First-principles data

BiLi6Sb (#59), superlattice, 2/2 stacking | DFT-PBEsol | average distance from Bi to its 8 nearest neighbors 2.861 angstrom